DFT results

In3Al5Sb8 [Cm] by PET-OMat-S (machine-learned potential) → formation energy -0.12 eV per atom
2H-SiC by PBE+rVV10L → calculated band gap 2.24 eV; vs lab value: band gap 3.3 eV (2H, indirect)
Ba2ZrTiO6 [P4/mmm, tetragonal], +1% isotropic strain within the (110) plane by DFT-PBE → lattice constant a 4.161 Å, lattice constant c 8.317 Å, density 5.878 g/cm³, mean distance to the nearest neighbour 2.210 Å, shortest distance from Zr to its first shell of neighbours 2.081 Å, longest distance from Zr to its first shell of neighbours 2.178 Å
Ba3ZrHf2O9 [P4/mmm, tetragonal] by DFT-PBEsol → density 7.692 g/cm³, mean distance to the nearest neighbour 2.253 Å, lattice constant a 4.165 Å, lattice constant c 12.50 Å, mean distance from the Hf site to its 6 nearest neighbours 2.081 Å
MnCu3 [Cmmm, orthorhombic] by DFT-PBE (remark: not the ground state) → density of states within about 0.2 eV of the Fermi level 0.460 states/eV per atom, mean Fermi velocity 4.384 10⁵ m/s, spin polarisation near the Fermi level -29.38 %, largest spin moment on one atom 3.182 μB
BaSr2Hf3O9 [P-3m1, trigonal] by AM05 → formation energy -3.54 eV per atom
KMgYN2 [P-4m2] by MACE-MPA-0 (machine-learned potential) → bulk modulus 43 GPa
Ge3SiO8 [Cmmm, orthorhombic], +3% isotropic strain within the (001) plane by GW (G0W0@PBE) → calculated band gap 4.13 eV
CaMgFeH6 [F-43m, cubic], -1.5% isotropic strain within the (110) plane by HSEsol → calculated smallest direct gap 3.917 eV
Ga2AsBi [P-4m2, tetragonal], -2.25% isotropic strain within the (110) plane by DFT-PBE (remark: without LO-TO splitting) → highest zone-center phonon 218 cm⁻¹
GaS, sheet, +3.6% equibiaxial in-plane strain by DFT-PBEsol (remark: without LO-TO splitting) → highest zone-center phonon 338 cm⁻¹
InS [P63/mmc] by MACE-MPA-0+D3(BJ) (machine-learned potential) → lowest optical phonon at the zone centre (negative if imaginary) 27.04 cm⁻¹
CdSnSe2 [R-3m, rhombohedral], lattice fixed to that of PbSnSe2 by PET-OMat-S (machine-learned potential) → lowest optical phonon at the zone centre (negative if imaginary) -63.39 cm⁻¹
Li2PtGa [F-43m] by DFT (LDA) → formation energy -0.67 eV per atom
SnPbSSe [Pmc21] by DFT (LDA) → volume 24.7 Å³ per atom
Cu2InAlO4 [C2/m, monoclinic] by SevenNet-l3i5 (machine-learned potential) → lowest optical phonon at the zone centre (negative if imaginary) 102.1 cm⁻¹
CrFe3O6 [R3, rhombohedral] by BLYP → magnetic moment 0.20 μB per atom
SnGeSe2 [Pmc21, orthorhombic], +0.75% isotropic strain within the (001) plane by DFT (LDA) → electron effective mass 0.25 electron masses
ScFeCl6, sheet, -1% equibiaxial in-plane strain by DFT-PBE → largest spin moment on one atom 3.838 μB, energy relative to the unstrained cell 0.891 meV/atom, mean in-plane stress, positive in tension -0.335 N/m
Cd5SSe4 [R3m, rhombohedral] by AM05 → calculated smallest direct gap 0.545 eV
wurtzite AlP [P63mc] by DFT-HSE06 → calculated smallest direct gap 3.231 eV; vs lab value: AlP (cubic, F-43m): smallest direct gap 3.6 eV (4.2 K, at Γ point)
Sn2SiGeO8 [Pmmn, orthorhombic] by DFT-r2SCAN → formation energy -2.05 eV per atom
β-CsCl, -1% [111] uniaxial strain by HSE06@PBE → calculated smallest direct gap 6.354 eV; vs lab value: unstrained CsCl (CsCl type, Pm-3m): band gap 8.3 eV (mostly low-temperature values)
BaPbZr2O6 [I4mm, tetragonal] by LDA+U (remark: doubtful) → hole mass (harmonic mean over directions) 1.103 m_e
Mg3ZnSi4As8 [P1] by GLLB-SC → hole mass (harmonic mean over directions) 0.306 m_e
W3Mn3Pt2 [P-6m2, hexagonal], -3% isotropic strain within the (11-20) plane by PET-OMat-S (machine-learned potential) → volume 13.7 Å³ per atom
CuNiSeTe [R3m, rhombohedral], under 4 GPa pressure by DFT-PBEsol → calculated band gap 0.00 eV
Si5GeN8 [Cc] by DFT (LDA) → hole mass (harmonic mean over directions) 1.391 m_e
GeSi2N4 [Pm, monoclinic], -0.8% [100] uniaxial strain by DFT-PBEsol → calculated band gap 3.66 eV
YAlTaNbO8 [P2, monoclinic], +2% [010] uniaxial strain by DFT-r2SCAN → calculated band gap 3.78 eV
HfTa2Nb2C5 [R-3m, rhombohedral], -3% isotropic strain within the (0001) plane by DFT-PBE → density of states within about 0.2 eV of the Fermi level 0.303 states/eV per atom, energy relative to the unstrained cell 41.01 meV/atom, mean in-plane stress, positive in tension -19.31 GPa
Sn3SiGe4 [P-43m, cubic], +1.2% isotropic strain within the (001) plane by DFT-PBEsol → volume 26.9 Å³ per atom